Within HSE06 on r2SCAN+rVV10 geometries, AlN (wurtzite), Mg content 25% and Sn content 25% of cation sites (zero stress, one Al24Mg12Sn12N48 special quasirandom structure (SQS)) (remark: this method missed its lab check) is found to have a calculated band gap (counting any defect levels) of 2.06 eV.

h-BN-like AlN with 8.33% Y substitution on the cation sublattice, layers constrained to be planar (film constrained in plane to the (0001) net of the wurtzite phase, equibiaxial strain -3%, alloy modeled by one Al44Y4N48 SQS) was studied in HSE06 on r2SCAN+rVV10 geometries (remark: this method missed its lab check), where its calculated band gap (counting any defect levels) equals 3.41 eV.

Within DD-PBE0 on r2SCAN+rVV10 geometries, perovskite SrZrO3 with 1 La for Sr and 1 Na for Sr in 8 formula units (lowest arrangement found, stress-free, space group Pm) (remark: not checked against measurements) is found to have a calculated band gap of 5.86 eV.

Within HSE06 on r2SCAN+rVV10 geometries, GaN (wurtzite), Mg content 8.33% and Ti content 8.33% of cation sites ((0001) film biaxially strained by 0%, one Ga40Mg4Ti4N48 SQS, P reversal in 48 f.u., lowest path found, path unconstrained) is found to have a calculated band gap (at the transition state) of 3.01 eV.

Within HSE06 on r2SCAN+rVV10 geometries, wurtzite AlN with Be on 8.33% of the cation sites and Sn on 8.33% of the cation sites (stress-free, one quasi-random Al40Be4Sn4N48 cell) (remark: this method missed its lab check) is found to have a calculated band gap (counting any defect levels) of 3.92 eV.

polar orthorhombic (Pca21) HfO2 with Ti on 12.5% of the cation sites ((001) film at -2% biaxial strain, one quasi-random Hf28Ti4O64 cell, uniform polarization reversal with oxygen crossing the cation planes, through Pbcm) was studied in HSE06 on r2SCAN+rVV10 geometries, where its calculated band gap (at the transition state) equals 4.68 eV.

a rock-salt CaO supercell with 2 of its 16 Ca atoms replaced by Zn (one quasi-random cell, stress-free, space group Fmm2) was studied in GGA-PBEsol (remark: not checked against measurements), where its calculated band gap equals 3.51 eV.

Within DFT-LDA, antipolar Pbca-Hf0.5Zr0.5O2 with 3.12% of the host cations replaced by strontium and 1.56% of the oxygen sites left vacant to compensate (-1% biaxial strain relative to the polar phase's (001) plane, lowest-energy orientation for this phase, one Zr16Hf15SrO63 SQS cell) (remark: not checked against measurements) is found to have a calculated band gap (counting any defect levels) of 3.89 eV.

Ca/Hf co-substituted AlN in the layered hexagonal phase, kept flat, with cation-site fractions of 16.7% and 16.7%, respectively (film constrained in plane to the (0001) net of the wurtzite phase, equibiaxial strain +3%, alloy modeled by one Al32Ca8Hf8N48 SQS) was studied in HSE06 on r2SCAN+rVV10 geometries (remark: this method missed its lab check), where its calculated band gap (counting any defect levels) equals 1.89 eV.

rutile-type TiO2 with 2 Zn and 4 Sb substituted on the Ti sublattice per 12-formula-unit cell (lowest arrangement found, stress-free, space group Cmmm) was studied in DD-PBE0 on r2SCAN+rVV10 geometries (remark: not checked against measurements), where its calculated band gap equals 3.34 eV.

a coherent, periodic multilayer of rock-salt-type MgO and BeO with layers parallel to (111) (1 and 1 cation planes in turn, stress-free, space group R3) was studied in HSE06 on r2SCAN+rVV10 geometries (remark: not checked against measurements; the rock-salt cell is probably only metastable; the structure is a saddle, not a minimum), where its calculated band gap equals 7.12 eV.

Within DFT-LDA, layered hexagonal (held flat) AlN with In on 16.7% of the cation sites and Y on 16.7% of the cation sites (stress-free, one quasi-random Al32In8Y8N48 cell) (remark: the same calculation in HSE06 missed its lab check) is found to have a calculated band gap (counting any defect levels) of 1.79 eV.

a parallel two-layer stack with SnSe2 (AbC) below and MgBr2 (BcA) above (stacking notation starts at the bottom, capitals mark anions, common in-plane lattice imposed on the layers) was studied in r2SCAN+rVV10 (remark: not checked against measurements), where its calculated band gap equals 1.09 eV.

Within HSE06 on r2SCAN+rVV10 geometries, m-phase HfO2 (P21/c) containing aluminum at 6.25% and phosphorus at 6.25% of all cations (zero stress, one Hf28Al2P2O64 special quasirandom structure (SQS)) (remark: not checked against measurements) is found to have a calculated band gap (counting any defect levels) of 5.75 eV.

Within HSE06 on r2SCAN+rVV10 geometries, orthorhombic Pca2_1 ZrO2:Sc (6.25% of cation sites) with compensating vacancies on 1.56% and additional uncompensated vacancies on 3.12% of the O sites (zero stress, single Zr30Sc2O61 SQS, lowest-energy unconstrained switching path found, 32 f.u. reversed) (remark: the saddle is unconfirmed) is found to have a calculated band gap (at the transition state) of 2.04 eV.

Within rev-vdW-DF2, a 6-layer stack of BN in Ab Bc Ca Bc Ca Bc stacking (sites lettered from the bottom, anions in capitals) (remark: not checked against measurements) is found to have a calculated band gap of 4.13 eV.

Within HSE06 on r2SCAN+rVV10 geometries, Y/Cl co-doped ZrO2 (antipolar o-phase, Pbca, 3.12% Y on cation sites, 1.56% Cl on anion sites) (zero stress, one Zr31YO63Cl special quasirandom structure (SQS)) (remark: not checked against measurements) is found to have a calculated band gap (counting any defect levels) of 5.40 eV.

Within HSE06 on r2SCAN+rVV10 geometries, La,W-codoped polar orthorhombic Hf0.5Zr0.5O2 (Pca2₁) with 6.25% La and 3.12% W on the cation sites (unstressed, one Zr15Hf14La2WO64 SQS, uniform polarization inversion, SA-type oxygen displacement across the cation planes, Pbcm structure on the path) is found to have a calculated band gap (at the transition state) of 3.87 eV.

Within HSE06 on r2SCAN+rVV10 geometries, AlN (wurtzite), Ca content 8.33% and Ti content 8.33% of cation sites ((0001) film biaxially strained by -1%, one Al40Ca4Ti4N48 SQS, P reversal in 48 f.u., lowest path found, path unconstrained) is found to have a calculated band gap (at the transition state) of 2.83 eV.

Within HSE06 on r2SCAN+rVV10 geometries, silicon-doped Hf0.75Zr0.25O2 in the polar Pca2_1 phase, Si on 6.25% of cation sites (zero stress, one Hf23Zr7Si2O64 special quasirandom structure (SQS)) (remark: not checked against measurements) is found to have a calculated band gap (counting any defect levels) of 5.87 eV.

Within HSE06 on r2SCAN+rVV10 geometries, Nd-substituted polar orthorhombic ZrO2 with Nd on 6.25% of cation sites and 1.56% of the O sites vacant to compensate it ((001) film, +2% biaxial strain, Zr30Nd2O63 SQS cell, homogeneous polarization switching via Pbcm with O crossing the cation planes) (remark: 4f levels left out) is found to have a calculated band gap (at the transition state) of 4.55 eV.

h-BN-like GaN with 4.17% Cr substitution on the cation sublattice, layers constrained to be planar (zero stress, one Ga46Cr2N48 special quasirandom structure (SQS)) was studied in HSE06 on r2SCAN+rVV10 geometries (remark: this method missed its lab check), where its calculated band gap (counting any defect levels) equals 2.48 eV.

polar orthorhombic (Pca21) Hf0.5Zr0.5O2 with Y on 6.25% of the cation sites and Ta on 6.25% of the cation sites ((001) film at +2% biaxial strain, one quasi-random Hf14Zr14Y2Ta2O64 cell, uniform polarization reversal with the polar and spacer layers swapping roles) was studied in HSE06 on r2SCAN+rVV10 geometries, where its calculated band gap (at the transition state) equals 5.43 eV.

CaTiO3 perovskite, 2 Ca replaced by K and 2 Ti replaced by Nb, 8 formula units (SQS (one configuration), zero-stress relaxation, space group Cc) was studied in DD-PBE0 on r2SCAN+rVV10 geometries (remark: not checked against measurements), where its calculated band gap equals 3.84 eV.